First-principles data

Task: estimate the r²SCAN result for Ti substituting for Nb (site 3 of 3) in CaNb3O8 in P1 (1 in 9).
Answer: length of lattice vector a 3.896 angstrom, lattice parameter b 6.843 angstrom, c 6.948 angstrom, average of the 6 shortest interatomic distances from the doping site 2.022 angstrom and per-atom volume change ΔV/V_0 -0.887 %

Task: estimate the r²SCAN result for IrAl6Si2 in P31m.
Answer: length of lattice vector a 6.646 angstrom and c 3.754 angstrom